DFT results

CFe₂SiTh (space group Cmcm, orthorhombic), neutral vacancy on the Th sublattice (V_Th), 30-atom cell, from the pure elements
functional: PBEsol
E_f: 5.44 eV

akimotoite (MgO₃Si), (0001) facet, 13.7 Å film
functional: HSE06@PBE
CBM depth below vacuum: 0.88 eV